Computed values

At the WC level, MoNi2(0 0 1) [Cmcm] (10.4 Å film) (remark: doubtful: it includes the strain energy of another functional's geometry) shows a γ_surf of 2.55 J/m^2.

At the r²SCAN+D3(BJ) level, Sc4AgCu2Ga(10-10) [R-3m] (4.0 Å film) shows a γ_surf of 1.72 J/m^2.